DFT results

Formula; Space group; Functional; Remark; Energy of mixing from TaC and ZrC in the Fm-3m structure [meV/atom]
ZrTa3C4; Pm-3m; PW91; doubtful: it includes the strain energy of another functional's geometry; -7.294
Zr2TaC3; Immm; PET-OMAD-S (machine-learned potential); -; -65.04
Zr3TaC4; Pm-3m; PW91; doubtful: it includes the strain energy of another functional's geometry; -15.46
ZrTaC2; P4/mmm; RPBE; doubtful: it includes the strain energy of another functional's geometry; -0.405